Simulation summary

| Compound | System | Functional | h_Rh above the clean-surface top atomic plane [Å] | Rh off-centering distance [Å] | Minimum Rh–Ni interatomic distance [Å] | Minimum Rh–Si interatomic distance [Å] | q_Bader(Rh) [e] | Maximum displacement of the host atoms [Å] |
|---|---|---|---|---|---|---|---|---|
| Rh replacing one Si atom at a depth of 3.5 Å in Ni-terminated δ-Ni2Si(100) | b < a < c setting | rev-vdW-DF2 | -3.78 | 0.26 | 2.41 | 2.62 | -0.33 | 0.29 |